Computed values

## baddeleyite-type HfO2, C interstitial defect (C_i), ground-state structure at each charge state q
HSE06 hybrid DFT results
remark: not checked against measurements
thermodynamic transition level ε(+4/+2) relative to the valence band maximum at a hydrostatic volumetric strain of -1.5%: 2.332 eV
thermodynamic transition level ε(+4/+2) relative to the valence band maximum at a hydrostatic volumetric strain of +1.5%: 2.292 eV
Fermi level above EV at which the stable charge state changes between +4 and +2, with -2% biaxial strain in the (001) plane: 2.387 eV
Fermi level above EV at which the stable charge state changes between +4 and +2, with +2% biaxial strain in the (001) plane: 2.313 eV
(+4/+2) charge transition level above the VBM at -1% strain under uniaxial stress along [100]: 2.373 eV
(+4/+2) charge transition level above the VBM at +1% strain under uniaxial stress along [100]: 2.231 eV